| Formula | Case | Functional | Remark | Transition-state energy referenced to the vapor-phase reactant [eV] |
|---|---|---|---|---|
| Si3H8(ads) → SiH3SiH2(ads) + SiH3(ads) on the Si-terminated (10-12) surface of TaSi2 at a N(CH3)2 precoverage of 3.9 nm⁻² | surface cell area 1.53 nm² | r²SCAN+rVV10//rev-vdW-DF2 | the same calculation in rev-vdW-DF2 missed its lab check on clean surfaces' barriers; the surface itself rearranges; the layer rearranges into a higher form than its reference, and a lower one may exist; only an estimate, as no saddle converged | 0.45 |